Calculated properties

compound; space group; system; functional; result
In7PN4Sb2; R3m, #160; -; HSE06 hybrid DFT; V/N 21.2 Å³/atom
GeBrF3; Cmc21; at 3 GPa; HSE06+D3; V/N 17.5 Å³/atom
Na4Al4As3P; P1; on the lattice of Na4In4As3P; HSE06 hybrid DFT; calculated lowest direct bandgap 1.155 eV
Mn7Co; R-3m, #166; -; AM05; total magnetic moment per atom 1.16 Bohr magnetons per atom